Calculated properties

With DFT-PBEsol, we obtain for the (100) surface of RuBiSb [P21/c] (11.4 Å film) a work function of 4.38 eV.
With WC, we obtain for an isolated sheet of Pt2Nb2SeS3Te4 (remark: doubtful) a work function of 4.55 eV.
With DFT-PBEsol, we obtain for a (100)-oriented surface of Ga2Pt2Ca [P4/nmm, No. 129] (film 8.2 angstroms in thickness) a work function of 3.88 eV.
Calculations on an isolated sheet of TaHf2Se6 with DFT-PBEsol yield a work function of 5.03 eV.
With DFT (LDA), we obtain for a (110)-oriented surface of CrGeO4 [I4_1md, No. 109] (film 6.6 angstroms in thickness) a work function of 6.67 eV.
With DFT (r2SCAN), we obtain for a (110)-oriented surface of ZnCoTi2 [P4/mmm, No. 123] (film 8.5 angstroms in thickness) a work function of 4.29 eV.
Calculations on a (110) film of BaSr2Zn (about 8 Å thick (on the ordered crystal's own axes), with Ca for the outermost Ba) with hybrid DFT (HSE06) yield a work function of 2.63 eV.
With optB88-vdW, we obtain for a (110)-oriented surface of GaCuNiRh [F-43m, No. 216] (film 10.2 angstroms in thickness) a work function of 4.87 eV.
With DFT-PBEsol, we obtain for a (010)-oriented surface of Nb2Ti2CN3 [C2/m, No. 12] (film 6.1 angstroms in thickness) a work function of 3.58 eV.
Calculations on a (001)-oriented surface of Ga5CrTi6 [Immm, No. 71] (film 18.0 angstroms in thickness) with DFT-PBEsol yield a work function of 4.36 eV.
With r2SCAN+SOC, we obtain for a (100)-oriented surface of In3CuSr [I4mm, No. 107] (film 6.7 angstroms in thickness) a work function of 3.74 eV.
With DFT-PBEsol, we obtain for a (010)-oriented surface of M'-TaDyO4 (film 10.9 angstroms in thickness) (remark: not the ground state) a work function of 5.71 eV.
Calculations on a (110)-oriented surface of AlCuIrHf [F-43m, No. 216] (film 11.0 angstroms in thickness) with DFT (LDA) yield a work function of 4.38 eV.
Calculations on a (100)-oriented surface of CaBe2Ge2-type Ni2CeAs2 (film 4.2 angstroms in thickness) with optPBE-vdW yield a work function of 4.29 eV.
With HSEsol, we obtain for a (10-10)-oriented surface of Cu6La2Sr [P6/mmm, No. 191] (film 6.4 angstroms in thickness) a work function of 3.26 eV.
Calculations on a (110)-oriented surface of Pd3Se4 [C2/m, No. 12] (film 10.9 angstroms in thickness) with HSE12s yield a work function of 5.45 eV.
Calculations on a (001)-oriented surface of AlIr4 [I4/m, No. 87] (film 9.6 angstroms in thickness) with DFT (LDA) yield a work function of 5.58 eV.
Calculations on a (001)-oriented surface of Bi2LaSb2 [Cmcm, No. 63] (film 9.5 angstroms in thickness) with DFT (LDA) yield a work function of 4.19 eV.
With r2SCAN+SOC, we obtain for the (10-10) surface of Ca2RhZn3 [P63/mmc] (4.6 Å film) a work function of 2.52 eV.
With DFT (LDA), we obtain for a (001)-oriented film of Al2NiTi (~12 Å thick, indexed on the ordered crystal's axes, outermost Al replaced by Ag) a work function of 4.56 eV.
Calculations on a (110)-oriented surface of Al5CuPtCo [P4mm, No. 99] (film 4.0 angstroms in thickness) with hybrid DFT (HSE06) (remark: doubtful) yield a work function of 4.45 eV.
Calculations on a (101)-oriented surface of Al5Ni4Ti [P4/mmm, No. 123] (film 11.2 angstroms in thickness) with DFT (r2SCAN) yield a work function of 4.36 eV.
With vdW-DF-cx, we obtain for a (110)-oriented surface of SnRuSc2 [P4/mmm, No. 123] (film 6.8 angstroms in thickness) a work function of 4.12 eV.
Calculations on a (100)-oriented surface of Ru2MgGe2 [I4/mmm, No. 139] (film 6.3 angstroms in thickness) with r2SCAN+SOC yield a work function of 4.47 eV.